First-principles data

initially unpassivated ZrN(100) with sulfur adsorbed to an areal density of 7.2 atoms/nm², reaction H2S(g) → S(surface) + H2(g), surface area of 0.84 nm² per cell | rev-vdW-DF2//r2SCAN+rVV10 (remark: not checked against measurements; a rebuilt layer, which a real surface needn't reach; the slab may be too thin) | integral reaction energy at this coverage, averaged from zero coverage: -1.46 eV
initially bare tetragonal SrTiO3(001), TiO2-ended, after replacing 2.5 O per nm² by 2 Br each, reaction O(surface) + 2 HBr(g) → 2 Br(surface) + H2O(g), 1.21 nm² cell | r2SCAN+rVV10 (remark: not checked against measurements; a rebuilt layer, which a real surface needn't reach) | integral reaction energy at this coverage, averaged from zero coverage: -2.02 eV | average reaction energy from 0.8 per nm² to this coverage: -1.92 eV
initially clean rutile GeO<sub>2</sub>(110) with 3.7 O atoms per nm² each replaced by 2 F atoms, reaction O(surface) + 2 HF(g) → 2 F(surface) + H2O(g), surface area of 1.07 nm² per cell | RPBE//r2SCAN+rVV10 (remark: not checked against measurements; sensitive to the slab's thickness) | integral reaction energy at this coverage, averaged from zero coverage: -0.77 eV | average reaction energy from 2.8 per nm² to this coverage: -0.27 eV
Ru(10-10) surface carrying 26.2 adsorbed fluorine atoms per nm², with no termination before adsorption, reaction 1/2 F2(g) → F(surface), surface area of 0.92 nm² per cell | RPBE//r2SCAN+rVV10 (remark: r2SCAN+rVV10 missed its lab check; a rebuilt layer, which a real surface needn't reach; its electronic state is in doubt; r2SCAN+rVV10's magnetism here may be an artefact) | integral reaction energy at this coverage, averaged from zero coverage: -2.13 eV | average reaction energy from 17.4 per nm² to this coverage: -1.55 eV
Cu(100) surface carrying 15.8 adsorbed sulfur atoms per nm², with no termination before adsorption, reaction S(g) → S(surface), surface area of 1.01 nm² per cell | r2SCAN+rVV10 (remark: this method missed its lab check; a rebuilt layer, which a real surface needn't reach) | integral reaction energy at this coverage, averaged from zero coverage: -4.15 eV
Si(111), with one F on each top Si atom, after adsorbing 1.7 F per nm², reaction 1/2 F2(g) → F(surface), 1.15 nm² cell | rev-vdW-DF2//r2SCAN+rVV10 (remark: r2SCAN+rVV10 missed its lab check on metals; a rebuilt layer, which a real surface needn't reach) | integral reaction energy at this coverage, averaged from zero coverage: -3.21 eV
Mo(100) surface carrying 15.2 adsorbed bromine atoms per nm², with no termination before adsorption, reaction Br(g) → Br(surface), surface area of 0.79 nm² per cell | rev-vdW-DF2//r2SCAN+rVV10 (remark: r2SCAN+rVV10 missed its lab check; a rebuilt layer, which a real surface needn't reach; r2SCAN+rVV10's magnetism here may be an artefact) | integral reaction energy at this coverage, averaged from zero coverage: -3.01 eV
initially clean rutile SnO<sub>2</sub>(110) with 2.3 O atoms per nm² each replaced by 2 F atoms, reaction O(surface) + F2(g) → 2 F(surface) + 1/2 O2(g), surface area of 1.29 nm² per cell | HSE06//r2SCAN+rVV10 (remark: not checked against measurements; sensitive to the slab's thickness) | integral reaction energy at this coverage, averaged from zero coverage: -5.07 eV
clean (100) surface of cubic TaN after uptake of 7.8 F atoms/nm², reaction 1/2 F2(g) → F(surface), surface area of 0.77 nm² per cell | r2SCAN+rVV10 (remark: not checked against measurements; r2SCAN+rVV10's magnetism here may be an artefact; the starting surface has a lower form) | integral reaction energy at this coverage, averaged from zero coverage: -4.77 eV | average reaction energy from 5.2 per nm² to this coverage: -4.57 eV
initially bare Ag(111), after adsorbing 3.5 N per nm², reaction N(g) → N(surface), 0.86 nm² cell | RPBE//r2SCAN+rVV10 (remark: r2SCAN+rVV10 missed its lab check; a rebuilt layer, which a real surface needn't reach) | integral reaction energy at this coverage, averaged from zero coverage: -1.84 eV
initially clean Ge(100)-p(2×2) with buckled dimers after adsorption of 9.4 Cl atoms per nm², reaction HCl(g) → Cl(surface) + 1/2 H2(g), surface area of 1.28 nm² per cell | RPBE//r2SCAN+rVV10 (remark: r2SCAN+rVV10 missed its lab check on metals; a rebuilt layer, which a real surface needn't reach) | integral reaction energy at this coverage, averaged from zero coverage: -0.48 eV
initially bare GaN(10-10), after adsorbing 2.0 H per nm², reaction H(g) → H(surface), 0.99 nm² cell | r2SCAN+rVV10 (remark: not checked against measurements) | integral reaction energy at this coverage, averaged from zero coverage: -3.29 eV
Ir(100) surface carrying 0.9 adsorbed oxygen atoms per nm², with no termination before adsorption, reaction O(g) → O(surface), surface area of 1.18 nm² per cell | rev-vdW-DF2//r2SCAN+rVV10 (remark: r2SCAN+rVV10 missed its lab check) | integral reaction energy at this coverage, averaged from zero coverage: -5.14 eV
HF-treated MoO<sub>3</sub>(010) (alpha phase, bare before treatment, 7.0 molecules adsorbed per nm²), reaction HF(g) → HF(surface, split or whole), surface area of 1.29 nm² per cell | RPA@PBEsol//r2SCAN+rVV10 (remark: not checked against measurements; a rebuilt layer, which a real surface needn't reach; the slab may be too thin) | integral reaction energy at this coverage, averaged from zero coverage: -0.34 eV
initially bare bixbyite Y2O3(111), after replacing 6.2 O per nm² by 2 Br each, reaction O(surface) + Br2(g) → 2 Br(surface) + 1/2 O2(g), 1.94 nm² cell | r2SCAN+rVV10 (remark: not checked against measurements; a rebuilt layer, which a real surface needn't reach) | integral reaction energy at this coverage, averaged from zero coverage: -0.68 eV
Nb(110) surface carrying 1.1 adsorbed oxygen atoms per nm², with no termination before adsorption, reaction H2O(g) → O(surface) + H2(g), surface area of 0.92 nm² per cell | RPBE//r2SCAN+rVV10 (remark: r2SCAN+rVV10 missed its lab check) | integral reaction energy at this coverage, averaged from zero coverage: -2.06 eV
initially bare m-ZrO<sub>2</sub>(-111) after adsorption of 6.8 HBr/nm², reaction HBr(g) → HBr(surface, split or whole), surface area of 1.33 nm² per cell | RPBE//r2SCAN+rVV10 (remark: not checked against measurements; a rebuilt layer, which a real surface needn't reach) | average reaction energy from 5.3 per nm² to this coverage: 0.48 eV
4H-SiC(000-1) surface with every top-layer C capped by one H, after 3.1 H per nm² are exchanged for Br, reaction H(surface) + HBr(g) → Br(surface) + H2(g), surface area of 0.98 nm² per cell | rev-vdW-DF2//r2SCAN+rVV10 (remark: r2SCAN+rVV10 missed its lab check on metals; on the hexagonally stacked one of this polytype's two terraces) | integral reaction energy at this coverage, averaged from zero coverage: 0.42 eV | average reaction energy from 1.0 per nm² to this coverage: 0.43 eV
Pd(111) surface carrying 1.3 adsorbed bromine atoms per nm², with no termination before adsorption, reaction Br(g) → Br(surface), surface area of 0.79 nm² per cell | r2SCAN+rVV10 (remark: this method missed its lab check; its electronic state is in doubt; r2SCAN+rVV10's magnetism here may be an artefact) | integral reaction energy at this coverage, averaged from zero coverage: -3.31 eV
initially unpassivated HfN(100) with fluorine adsorbed to an areal density of 19.6 atoms/nm², reaction F(g) → F(surface), surface area of 0.81 nm² per cell | RPBE//r2SCAN+rVV10 (remark: not checked against measurements; a rebuilt layer, which a real surface needn't reach; the slab may be too thin) | integral reaction energy at this coverage, averaged from zero coverage: -5.38 eV
Cl-substituted anatase TiO<sub>2</sub>(001), with 7.0 O/nm² of the initially bare surface replaced by 2 Cl per O, reaction O(surface) + 2 HCl(g) → 2 Cl(surface) + H2O(g), surface area of 1.28 nm² per cell | HSE06//r2SCAN+rVV10 (remark: not checked against measurements; a rebuilt layer, which a real surface needn't reach; the starting surface has a lower form) | integral reaction energy at this coverage, averaged from zero coverage: -0.77 eV | average reaction energy from 5.5 per nm² to this coverage: 0.06 eV
initially unpassivated GaAs(110) with fluorine adsorbed to an areal density of 3.0 atoms/nm², reaction F(g) → F(surface), surface area of 1.35 nm² per cell | rev-vdW-DF2//r2SCAN+rVV10 (remark: r2SCAN+rVV10 missed its lab check on metals; a rebuilt layer, which a real surface needn't reach) | integral reaction energy at this coverage, averaged from zero coverage: -4.62 eV
initially unpassivated InP(110) with chlorine adsorbed to an areal density of 2.7 atoms/nm², reaction Cl(g) → Cl(surface), surface area of 1.47 nm² per cell | r2SCAN+rVV10 (remark: this method missed its lab check on metals; a rebuilt layer, which a real surface needn't reach) | integral reaction energy at this coverage, averaged from zero coverage: -3.37 eV
initially bare AlN(10-10), after adsorbing 8.6 F per nm², reaction 1/2 F2(g) → F(surface), 0.93 nm² cell | r2SCAN+rVV10 (remark: not checked against measurements; a rebuilt layer, which a real surface needn't reach) | average reaction energy from 6.5 per nm² to this coverage: -3.42 eV